formula, space group, case, method, remark, result
hafnium vanadium carbide (HfV3C4), R-3m, "(11-20) slab, 7.5 Å slab", PBEsol, -, density of electronic states g(E) within roughly 0.2 eV on either side of the Fermi level 0.489 states/eV per atom
Mg-Ir-Cu compound Mg2IrCu3, R-3m, "neutral copper-site vacancy (V_Cu), 24-atom host supercell, chemical potentials taken from the elemental phases", BLYP, doubtful: it includes the strain energy of another functional's geometry, energy of formation 0.9 eV
TiNb7, I4/mmm, "(100) surface, 6.9 Å film", AM05, doubtful: it includes the strain energy of another functional's geometry, specific surface energy 2.4 J m-2
CsAsH, C2/m, "(0 1 0) slab, 5.6 Å slab", r2SCAN, -, specific surface energy 0.3 J m-2
NbMoSe3Te, P-3m1, "substitutional bismuth on the selenium site (Bi_Se) (site 3 of 3), 1-in-18 replacement", PET-OMat-S (machine-learned potential), doubtful: it includes the strain energy of another functional's geometry, substitution energy E_sub 1.5 eV
Ag8SbAs2, C2/m, -, r2SCAN, -, formation energy from the elements 0.1 eV/atom
BaPd5, P6/mmm, "K substituting for Ba, 1 in 6", PBEsol, -, density of electronic states g(E) within roughly 0.4 eV on either side of the Fermi level 0.887 states/eV per atom
Rb2CaZn2Se3S, Cm, -, PBEsol, -, Voigt–Reuss–Hill shear modulus 17.15 GPa; Young's modulus E in the Hill approximation 42.68 GPa; highest Γ-point phonon frequency of the simulation cell 257.6 cm^-1; energy relative to the composition-weighted average of Rb2CaZn2Se4 and Rb2CaZn2S4 in their C2/m forms 9.172 meV/atom; ν_H 0.245; v_L (polycrystal) 3.454 km s⁻¹
LaCo2SiN, Cmcm, -, MACE-MPA-0 (machine-learned potential), -, formation energy from the elements -0.8 eV/atom
aluminum gallium nitride (AlGa2N3), Cmc2_1, "(1 0 0) slab, 14.2 Å slab", PBEsol, -, electron affinity χ 3.7 eV
Co-Pt-Ni compound Co4Pt3Ni, Immm, "(0 1 0) slab, 3.7 Å slab", HISS, -, density of electronic states g(E) within roughly 0.2 eV on either side of the Fermi level 0.277 states/eV per atom; near-E_F spin polarization -33.99 %; largest atomic spin magnetic moment 2.537 Bohr magnetons
Sc3ZnO, Pm-3m, "neutral O vacancy, 40-atom cell", HSE06, -, density of electronic states g(E) within roughly 0.4 eV on either side of the Fermi level 0.416 states/eV per atom
wolframite-type MgWO4, -, "substitutional iridium on the tungsten site (Ir_W), 1-in-8 replacement", BLYP, "doubtful: differences from other cells or methods may come from unequal k-meshes, smearings or other settings", largest atomic spin magnetic moment 1.410 Bohr magnetons
Hg4SeTe3, P-4m2, -, optB88-vdW, "doubtful: the k-points may have missed a band edge, or a crossing of bands", calculated occupied-unoccupied gap 0.016 eV
La2Zr2O5Te2, I4/mmm, "neutral oxygen-site vacancy (V_O) (4-fold site), 33-atom host supercell, chemical potentials taken from the elemental phases", r²SCAN+D3(BJ)-ATM, -, energy of formation 6.7 eV
Mg2ScSn3, Cmmm, "(010) surface, 7.1 Å film", r²SCAN+D3(BJ)-ATM, doubtful, WF 4.0 eV